- LaBi3S6 [P21/m]: r²SCAN+rVV10 static relative permittivity εr screening a point charge 33.8